Within r2SCAN with a full core hole, an O atom (neighbours Zn at 1.90 Å (which has 3 O), Zn at 1.92 Å (3 O), Zn at 1.97 Å (4 O), Zn at 2.08 Å (4 O); 2.61 Å from the defect) at an O vacancy (charge +2; the missing O was bonded to 1 Ga and 3 Zn; nearest metals Zn at 2.3 Å, Zn at 2.4 Å, Ga at 2.7 Å, Zn at 2.7 Å and Zn at 3.2 Å) in gallium zinc oxide (amorphous, 1 Ga per 5 Zn) (broadening width 1 eV, energies corrected to reproduce the experimental peak in ZnO) (remark: such values missed their lab check; a learned potential made the glass) is found to have an onset of the O K-edge absorption (where the cross-section reaches 0.25 Mb) of 532.67 eV, a centroid of the O K-edge absorption (over 528 to 548 eV) of 538.49 eV, a peak energy of the O K-edge absorption (1st of 2 peaks) of 534.0 eV and a peak energy of the O K-edge absorption (2nd of 2 peaks) of 541.5 eV.

An O atom (neighbours Ga at 1.88 Å (which has 4 O), Ga at 1.90 Å (5 O), Zn at 1.96 Å (4 O)) in amorphous In-Ga-Zn oxide (In:Ga:Zn = 2:1:3) (defect-free, quenched sample 3, 1 eV broadening, energy scale calibrated to ZnO's measured peak) was studied in LAK with a full core hole on r2SCAN geometries (remark: such values missed their lab check; a learned potential made the glass), where its onset of the O K-edge absorption (where the cross-section reaches 0.25 Mb) equals 532.15 eV, its centroid of the O K-edge absorption (over 528 to 548 eV) equals 538.79 eV, its peak energy of the O K-edge absorption (1st of 2 peaks) equals 534.5 eV and its peak energy of the O K-edge absorption (2nd of 2 peaks) equals 538.3 eV.

An O atom (neighbours Ga at 1.85 Å (which has 4 O), Zn at 1.99 Å (3 O), Zn at 2.07 Å (3 O), Zn at 2.10 Å (4 O); 2.45 Å from the defect) at an O vacancy (charge 0; the missing O was bonded to 1 Ga and 3 Zn; nearest metals Ga at 1.4 Å, Zn at 1.7 Å, Zn at 1.7 Å, Zn at 2.3 Å and Zn at 3.3 Å) in amorphous In-Ga-Zn oxide (In:Ga:Zn = 1:1:2) (1 eV broadening, energy scale calibrated to ZnO's measured peak) was studied in r2SCAN with a full core hole (remark: such values missed their lab check; a learned potential made the glass), where its onset of the O K-edge absorption (where the cross-section reaches 0.25 Mb) equals 532.07 eV, its centroid of the O K-edge absorption (over 528 to 548 eV) equals 538.67 eV and its peak energy of the O K-edge absorption (the only peak) equals 534.8 eV.